Computed values

When an isolated Cu adatom on 2 ML of pseudomorphic Cu on Ru(0001) is calculated with r2SCAN+rVV10 (remark: the added element's arrangement is assumed), the minimum adatom–Cu distance at the TS of the lowest-barrier hop is 2.30 Å, the transition-state height above the clean surface's topmost atom, for the lowest-barrier hop is 1.63 Å, the Bader charge at the saddle point of the lowest-barrier hop is -0.04 e and the absolute Hirshfeld spin moment of the adatom at the saddle point of the easiest hop is 0.00 μB. When the gas-phase reaction CuCl(C2Me2) → CuCl + butyne (C2Me2: 2-butyne, butyne: 2-butyne) is calculated with a collision-limit estimate on r2SCAN-D4//PBE0-D3(BJ) (remark: not checked against measurements), the log10 k∞ (s⁻¹), upper bound, 200 °C is -5.6, the log10 k∞ (s⁻¹), upper bound, 300 °C is -1.6 and the log10 k∞ (s⁻¹), upper bound, 400 °C is 1.1. When an isolated pair of neutral H and Au atoms (lowest electronic state found, head-on collision, by centre-of-mass energy) is calculated with scalar-relativistic r2SCAN (remark: not checked against measurements), the internuclear separation at closest approach for E = 1 eV is 1.088 Å, the internuclear separation at closest approach for E = 3 eV is 1.030 Å, the internuclear separation at closest approach for E = 10 eV is 0.906 Å, the internuclear separation at closest approach for E = 30 eV is 0.742 Å, the internuclear separation at closest approach for E = 100 eV is 0.545 Å and the internuclear separation at closest approach for E = 300 eV is 0.3763 Å. We ran r²SCAN on an O atom (bonded to 3 In and 1 Zn; 3.87 Å from the defect) at interstitial H (charge -1; as a hydroxyl; nearest metals Zn at 2.4 Å, Zn at 2.4 Å, Zn at 2.5 Å, In at 2.7 Å and In at 3.0 Å) in amorphous In-Zn oxide (In:Zn = 1:1) (remark: such values missed their lab check; a learned potential made the glass; it may ionize in a larger cell; metals trap two of the electrons, and in HSE06 such forms are almost never as stable as charge +1) and found that its ¹⁷O C_Q is 3.08 MHz and its quadrupolar asymmetry is 0.58. When a Ga atom (bonded to 4 O at 1.87 to 1.96 Å) in amorphous In-Ga-Zn oxide (In:Ga:Zn = 1:3:2) (defect-free, quenched sample 2) is calculated with LAK on r2SCAN geometries (remark: such values missed their lab check; a learned potential made the glass; the sign means little, as η is near 1), the nuclear quadrupole coupling constant C_Q of ⁷¹Ga is -16.5 MHz. We ran ωB97M-V//ωB97X-D3(BJ) on the gas-phase ion-pair formation e⁻ + SnMe3(OH) → SnMe3⁺ + OH⁻ + e⁻ (remark: not checked against measurements) and found that its thermochemical reaction threshold ΔE(0 K) is 8.68 eV. We ran HSE06 (relaxed in HSE06) on Cl_i in a-In-Zn-O (In:Zn = 5:1) (where at charge -1 it settles as chloride, Cl forming 2.64 Å and 2.92 Å bonds to In, Fermi level at the bottom of the conduction band, ½Cl2 as the reference state) (remark: a learned potential made the glass; not checked against measurements; one site in one model) and found that its energy required to form the defect in charge state -1 is 0.20 eV. When a Zn atom (neighbours O at 1.90, 1.94, 2.02 and 2.15 Å; nearest metal Ga at 3.05 Å; 6.2 Å from the defect) at an O vacancy holding one H (charge 0; as H on metal; the missing O was bonded to 1 Ga and 3 Zn; nearest metals Zn at 1.7 Å, Zn at 2.0 Å, Ga at 2.2 Å, Zn at 2.3 Å and Ga at 3.3 Å) in amorphous Ga-Zn mixed oxide with a molar Ga-to-Zn ratio of 1:1 is calculated with r²SCAN (remark: a learned potential made the glass; this form is never the stable one in HSE06), the s-projected atomic spin population (PAW sphere) is 0.005 electrons, the spin-up minus spin-down p occupancy of the atom's PAW sphere is 0.003 electrons and the d-orbital spin population in the atom's PAW sphere is 0.002 electrons.